Compound & Space group & Case & Method & Conduction band minimum below the vacuum level [eV] \\
\hline
SnSiO$_{4}$ & Cmmm & (010) surface, 6.5 Å thick film & DFT-PBEsol & 6.05 \\